triclinic ordered GeSe$_{0.25}$S$_{0.75}$ in P$\bar{1}$, S-on-Se antisite defect, growth conditions giving the lowest defect formation energy by r2SCAN+rVV10 with HSE06 band edges → E$_{form}$ (E$_{F}$ at midgap) -0.04 eV
orthorhombic C$_{5}$H$_{5}$AgClN$_{3}$O$_{3}$ in P2$_{1}$2$_{1}$2, N vacancy defect, 4c site at fractional coordinates (0.07, 0.65, 0.17), chemical potentials from the compound's predicted decomposition products by r2SCAN+rVV10 with HSE06 band edges → E$_{form}$ (E$_{F}$ at midgap) 1.88 eV
rutile GeO2 in P42/mnm, As on Ge's site, in the growth that favours it most by r2SCAN with HSE06 band edges (remark: further charges may be stable) → E$_{form}$ (E$_{F}$ at midgap) -0.14 eV
low-temperature monoclinic barium bismuth oxide in P2$_{1}$/c, H in an interstitial position, growth conditions giving the lowest defect formation energy by r2SCAN with HSE06 band edges (remark: further charges may be stable) → E$_{form}$ (E$_{F}$ at midgap) 0.70 eV
monoclinic SnSiSe$_{3}$ in P2$_{1}$/c, native Se interstitial, growth conditions giving the lowest defect formation energy by r2SCAN+rVV10 with HSE06 band edges → E$_{form}$ (E$_{F}$ at midgap) 0.91 eV
HfZrO4 in Cmmm, Ge on Zr's site, in the growth that favours it most by r2SCAN with HSE06 band edges → E$_{form}$ (E$_{F}$ at midgap) 0.90 eV
monoclinic NaCaSiO$_{3}$(OH) in P2$_{1}$, native O interstitial, growth conditions giving the lowest defect formation energy by r2SCAN with HSE06 band edges (remark: further charges may be stable) → E$_{form}$ (E$_{F}$ at midgap) 2.20 eV
YAg2GaS4 in P1, Mg on Y's site, site 1a at 0.38 0.59 0.97, in the growth that favours it most by r2SCAN with HSE06 band edges → E$_{form}$ (E$_{F}$ at midgap) 0.14 eV
half-Heusler ScPtSb, C substituting for Sb, growth conditions giving the lowest defect formation energy by r2SCAN with HSE06 band edges → E$_{form}$ (E$_{F}$ at midgap) 4.39 eV
triclinic BaAg$_{2}$SnSeS$_{3}$ in P1, N substituting for S, 1a site (0.17, 0.06, 0.51), most favorable growth conditions for the defect by r2SCAN+rVV10 with HSE06 band edges → E$_{form}$ (E$_{F}$ at midgap) 3.03 eV
tetragonal HgBeSe$_{2}$ in I$\bar{4}$2d, Co substituting for Hg, growth conditions giving the lowest defect formation energy by r2SCAN with HSE06 band edges → E$_{form}$ (E$_{F}$ at midgap) 0.08 eV
Au3SnP7 in P21/m, C on P's site, site 4f at 0.17 0.08 0.83, in the growth that favours it most by r2SCAN with HSE06 band edges → E$_{form}$ (E$_{F}$ at midgap) 1.59 eV
trigonal ordered W$_{0.5}$Mo$_{0.5}$S$_{2}$ in P$\bar{3}$m1, W vacancy defect, growth conditions giving the lowest defect formation energy by r2SCAN+rVV10 with HSE06 band edges → E$_{form}$ (E$_{F}$ at midgap) 3.80 eV
anhydrite (anhydrous calcium sulfate) in Cmcm, native O interstitial, growth conditions giving the lowest defect formation energy by r2SCAN with HSE06 band edges → E$_{form}$ (E$_{F}$ at midgap) 2.92 eV
monoclinic SbAs$_{3}$Se$_{6}$ in P2$_{1}$/m, Se vacancy defect, 2e site at (0.98, 0.25, 0.63), most favorable growth conditions for the defect by r2SCAN+rVV10 with HSE06 band edges (remark: further charges may be stable) → E$_{form}$ (E$_{F}$ at midgap) 1.15 eV
Ba2SeS in R-3m, interstitial Ba, in the growth that favours it most by r2SCAN+rVV10 with HSE06 band edges (remark: further charges may be stable) → E$_{form}$ (E$_{F}$ at midgap) 1.26 eV